crystal; symmetry; case; theory; remark; result
(11-20) wurtzite InSb surface; P6_3mc, No. 186; 4.7 Å thin film; DFT-PBE; -; "mean distance to the nearest neighbour 2.812 Å; distance between the film's outermost nuclei 2.945 Å; shortest distance between two atoms 2.812 Å"
rhombohedral MoS2; -; isolated sheet, 2 ML; r2SCAN+D3(BJ); -; "mean distance to the nearest neighbour 2.401 Å; height between the outermost atoms 9.279 Å; mean spacing of the layers 6.171 Å"
(110) CdMgTe2 surface; I-42d, No. 122; 11.4 Å thin film; DFT-PBEsol; -; "mean distance to the nearest neighbour 2.760 Å; distance between the film's outermost nuclei 9.585 Å; shortest distance between two atoms 2.730 Å"
TiRuO4; P-421m; (100) surface, 4.7 Å film; DFT-PBE; -; "mean distance to the nearest neighbour 1.837 Å; distance between the film's outermost nuclei 4.424 Å; shortest distance between two atoms 1.797 Å"
(110) Ga2PtFe surface; P4/mmm, No. 123; 10.5 Å thin film; DFT-PBEsol; doubtful; "mean distance to the nearest neighbour 2.499 Å; distance between the film's outermost nuclei 8.743 Å; shortest distance between two atoms 2.409 Å"
(11-20) NbTaLi2O6 surface; R-3, No. 148; 10.4 Å thin film; DFT-PBE; -; "mean distance to the nearest neighbour 1.905 Å; distance between the film's outermost nuclei 10.15 Å; shortest distance between two atoms 1.776 Å"
(111) L12 Al3Hf surface; -; 7.0 Å thin film; DFT-PBEsol; -; "mean distance to the nearest neighbour 2.819 Å; distance between the film's outermost nuclei 5.058 Å; shortest distance between two atoms 2.761 Å"
InPd2Sb; -; (100) thin film, ≈8-Å-thick layer with the outermost In substituted by Al, indices in the ordered crystal's lattice basis; DFT-PBE; -; "mean distance to the nearest neighbour 2.661 Å; height between the outermost atoms 5.416 Å; distance from a replaced site to the nearest atom of the rest of the film 2.581 Å"
InAs; -; (110) thin film, thickness ~9 Å, N replacing the outermost As atoms; DFT-PBEsol; -; "mean distance to the nearest neighbour 2.293 Å; height between the outermost atoms 5.274 Å; distance from a replaced site to the nearest atom of the rest of the film 2.121 Å"
(110) SnS surface; Pnma, No. 62; 9.4 Å thin film; DFT-PBEsol; -; "mean distance to the nearest neighbour 2.550 Å; distance between the film's outermost nuclei 8.052 Å; shortest distance between two atoms 2.455 Å"
(110) Cu3Co surface; P4/mmm, No. 123; 5.2 Å thin film; DFT-PBEsol; -; "mean distance to the nearest neighbour 2.448 Å; distance between the film's outermost nuclei 3.557 Å; shortest distance between two atoms 2.359 Å"
(101) ZnNa2 surface; I4/mcm, No. 140; 9.0 Å thin film; DFT-PBE; -; "mean distance to the nearest neighbour 2.911 Å; distance between the film's outermost nuclei 7.486 Å; shortest distance between two atoms 2.529 Å"